Calculated properties

Crystal  Space group  System  Functional  Result  expt.
dithallium tritelluride (Tl2Te3)  #9  -  r2SCAN, of the electrons alone, at long wavelengths  optical birefringence 1.289; refractive index n 4.277  -
CeNBr  P4/nmm  -  r2SCAN, of the electrons alone, at long wavelengths  optical birefringence 0.617; refractive index n 2.786  -
Na2Li4Br3Cl3  P3m1  -  r2SCAN  optical dielectric constant 2.53; lowest zone-centre optical mode frequency 25 cm⁻¹; highest zone-centre phonon wavenumber with the longitudinal-optical (LO) correction 469 cm⁻¹; mean infrared-active phonon frequency 144 cm⁻¹  -
AuICl2  #20  -  rev-vdW-DF2  volume per atom 30 Å3/atom  -
NaSnO(PO4)  C2/c  -  LDA  heat of formation -2.3 eV atom⁻¹  -
LuSiB3O8  #14  -  HSE06  calculated electronic band gap 7.7 eV  -
Y4C4I3Br  #8  -  r2SCAN+rVV10  signed spin polarisation of the current (majority +, minority −) 0.0 %; root mean square Fermi velocity 5.14 10⁵ m/s; minimum plasma frequency over all directions 0.39 eV; ρλ figure of merit 30.2 10⁻¹⁶ Ω m²; ρλ figure of merit along the optimum axis 15.7 10⁻¹⁶ Ω m²; worst-axis ρλ product 867.1 10⁻¹⁶ Ω m²  -
Sr2(CO3)F2  Cm  -  r2SCAN  density 3.92 g/cm³; energy above the lowest-energy combination of other phases 71 meV atom⁻¹; cohesive energy (E_coh) 5.74 eV atom⁻¹  -
Ti2Al  #139  -  r2SCAN  signed spin polarisation of the current (majority +, minority −) 0.0 %; minimum plasma frequency over all directions 1.68 eV; intraband plasma frequency maximised over crystal directions 4.28 eV; ρλ figure of merit 15.7 10⁻¹⁶ Ω m²; ρλ product along the best axis 11.2 10⁻¹⁶ Ω m²; worst-axis ρλ product 76.2 10⁻¹⁶ Ω m²  -
inverse perovskite Sc3InN  -  element: Sc  PBEsol, harmonic  PBEsol rms displacement of Sc along one axis at 298 K 0.070 Å  -
AgMoO2(AsO4)  #62  -  r2SCAN  density 5.26 g/cm³; energy above the lowest-energy combination of other phases 5 meV atom⁻¹; cohesive energy (E_coh) 4.62 eV atom⁻¹  -
ordered InTe0.5Se0.5  #166  -  r2SCAN  volume per atom 28 Å3/atom  -
BaPtGe2  Cmcm  -  PBEsol  ω_log 10.7 meV; London magnetic penetration depth of the defect-free crystal 61 nm; superconducting coherence length in the clean limit 216 nm; superconducting gap anisotropy on the Fermi surface 46 %; λ⟨ω²⟩ 106 meV²  -
HfV2  I41/amd  no spin  r2SCAN  heat of formation 0.1 eV atom⁻¹  -
ReTe2  P21/c  -  r2SCAN+rVV10  heat of formation 0.0 eV atom⁻¹  -
Li2CdGeS4  #82  -  HSE06  calculated electronic band gap 3.7 eV  Li2CdGeS4 (Pmn21): band gap 3.1 eV